First-principles data

HSE06@PBE run on CsRbCl2 in P-3m1, (10-10) surface, 4.0 Å film finished: ionization energy = 7.02 eV
PBE run on (0 1 0) PtNiGeSi surface in P2₁/m, monoclinic, d_slab = 5.4 Å finished: work function = 4.69 eV
PBE run on titanium nitride in I4/mmm, tetragonal, Nb at the Ti position, 1-in-16 doping, with +2.25% equibiaxial strain parallel to (001) finished: lattice constant a = 3.071 Å, lattice constant c = 4.231 Å, mean distance from the doped site to its 6 nearest neighbours = 2.191 Å, change in volume per atom = 0.458 %
PBE run on ZrTiN2 in R-3m, neutral Ti vacancy, 28-atom cell finished: mean outward shift of the defect site's first shell of neighbours = 0.111 Å, largest shift of a host atom = 0.121 Å
WC run on Pb3Se2Te in C2/m, (010) surface, 20.2 Å film finished: ionization energy = 4.66 eV
WC run on zirconium ditelluride in P-3m1, trigonal, 2D sheet, N = 3 layers finished: work function = 4.96 eV
r2SCAN run on (1 1 0) LaSO surface in Cmce, orthorhombic, d_slab = 13.4 Å finished: theoretical smallest direct gap = 2.138 eV
PBE run on In₅PAs₄ in Cm, monoclinic, Te at the As position (site 1 of 4), 1 of 12 replaced (remark: doubtful: it includes the strain energy of another functional's geometry) finished: substitution energy = 0.21 eV
rSCAN run on (1 0 0) AuIn₄ surface in C2/m, monoclinic, d_slab = 6.0 Å finished: work function = 4.09 eV
PBE run on FeCoSi in P-3m1, trigonal, (0001) biaxial strain ε∥ = -1.2%, ordered-cell indexing finished: density of states within about 0.4 eV of the Fermi level = 0.651 states/eV per atom, spin polarisation near the Fermi level = -14.05 %, largest spin moment on one atom = 2.672 μB
r2SCAN run on cubic perovskite calcium titanate finished: lattice constant a = 3.852 Å, density = 3.949 g/cm³, mean distance to the nearest neighbour = 2.086 Å, mean distance from Ca to its 12 nearest neighbours = 2.724 Å; vs observed: a = 3.81 Å (perovskite (E2_1), indexed as cubic perovskite type); CaTiO3 (perovskite, Pnma): density 4 g/cm³ (approximate)
PBE run on (1 1 0) half-Heusler MgNiBi surface, d_slab = 6.7 Å finished: mean distance to the nearest neighbour = 2.649 Å, distance between the film's outermost nuclei = 4.591 Å, shortest distance between two atoms = 2.568 Å
WC run on galena (PbS) in Fm-3m, (001) surface, 17.7 Å film finished: electron affinity = 3.39 eV; vs observed: PbS (Fm-3m): electron affinity 4.6 eV (300 K)
PBE run on moncheite (platinum ditelluride), neutral Te antisite on the Pt site, 27-atom supercell, Pt-rich conditions (remark: doubtful) finished: defect formation energy = 2.41 eV
PET-OMat-S (machine-learned potential) run on (11-20) GaAl₂PAs₂ surface in P3m1, trigonal, d_slab = 4.0 Å finished: surface energy = 0.56 J/m2
LDA run on Al₄TeSeS₂ in P3m1, trigonal, Zn at the Al position (site 3 of 4), 1 of 16 replaced (remark: doubtful: it includes the strain energy of another functional's geometry) finished: substitution energy = 0.60 eV